Calculated properties

Al<sub>3</sub>CaGe (P1, No. 1) was studied in GAM, where its electronic DOS in a window of about ±0.4 eV centered on the Fermi energy equals 0.410 states/eV per atom.

Pb at the Ti position (Pb<sub>Ti</sub>) (7-fold site) in Se<sub>4</sub>Ti<sub>5</sub> (I4/m, No. 87) (sublattice concentration 1/15) was studied in DFT-r2SCAN, where its electronic DOS in a window of about ±0.4 eV centered on the Fermi energy equals 0.676 states/eV per atom.

A neutral Al vacancy (next to 8 Al, 3 Nb and 1 W) in NbWAl6 (C2/m) (24-atom cell) was studied in DFT-PBEsol, where its electronic DOS in a window of about ±0.4 eV centered on the Fermi energy equals 0.268 states/eV per atom.

ordered PtS<sub>1.5</sub>Se<sub>0.5</sub> (Pm, No. 6) was studied in rev-vdW-DF2, where its electronic DOS in a window of about ±0.4 eV centered on the Fermi energy equals 0.194 states/eV per atom.

The neutral Sn vacancy (V<sub>Sn</sub>) (site 1 of 2) in BiSn<sub>4</sub>Te<sub>5</sub> (R-3m, No. 166) (30-atom simulation cell) was studied in DFT-HSE06, where its electronic DOS in a window of about ±0.4 eV centered on the Fermi energy equals 0.262 states/eV per atom.

CuMoTi<sub>2</sub> (P4/mmm, No. 123) was studied in r2SCAN+rVV10, where its electronic DOS in a window of about ±0.4 eV centered on the Fermi energy equals 0.924 states/eV per atom.

The neutral Ga vacancy (V<sub>Ga</sub>) in CuGa<sub>2</sub>Ti<sub>6</sub> (P-62m, No. 189) (27-atom simulation cell) was studied in DFT-HSE06, where its electronic DOS in a window of about ±0.4 eV centered on the Fermi energy equals 0.834 states/eV per atom.

Within DFT (LDA), S<sub>8</sub>SnVW<sub>2</sub> (Imm2, No. 44) is found to have an electronic DOS in a window of about ±0.4 eV centered on the Fermi energy of 0.323 states/eV per atom, a spin polarization around the Fermi energy of 10.89 % and a largest local spin magnetic moment μ<sub>spin</sub> of 0.706 μB.